{"compound": "one Se atom on free-standing graphene with a divacancy whose 4 rim atoms are replaced by O", "system": "landing-site geometry", "method": "r²SCAN+rVV10", "highest harmonic wavenumber of the guest with the sheet frozen [cm⁻¹]": 221, "2nd highest harmonic vibrational frequency of the guest (sheet fixed) [cm⁻¹]": 113, "harmonic wavenumber ν̃ of the 3rd highest guest mode (rigid sheet) [cm⁻¹]": 109}
{"compound": "single P atom on a pristine freestanding 1H-WS₂ monolayer", "system": "at the maximum of the minimum-energy path through the sheet", "method": "r²SCAN+rVV10", "highest harmonic wavenumber of the guest with the sheet frozen [cm⁻¹]": 583, "2nd highest harmonic vibrational frequency of the guest (sheet fixed) [cm⁻¹]": 572, "harmonic wavenumber ν̃ of the 3rd highest guest mode (rigid sheet) [cm⁻¹]": 151}